{"formula": "vacant Si site near the interface of SiO2 on 4H-SiC(1-100)", "case": "depth 1.0 Å on the 4H-SiC side of interface 1, 3C+1O coordination", "xc": "r2SCAN", "remark": "one site in one model; shallow levels aren't counted; the defect moves or rebonds away from this site; includes a wider rearrangement of the stack", "equilibrium defect charge at EF − EV = 0, referenced to the 4H-SiC valence band [e]": 2, "equilibrium defect charge with EF aligned to the bottom of the conduction band of 4H-SiC [e]": -1}